DFT results

Formula & Space group & Case & Functional & Work function [eV] \\
\hline
Ti4TaAl5 & P2/m & (110) surface, 7.7 Å film & r2SCAN meta-GGA & 3.8 \\